First-principles data

formula  space group  system  method  remark  result
Fe6Ga4Si5Ge3  Amm2  -  HSE06  -  calculated band gap E_g 0.00 eV
CuInGa3  P21/m  (010) surface, film thickness 5.8 Å  LDA  doubtful: it includes the strain energy of another functional's geometry  γ_surf 0.81 J m-2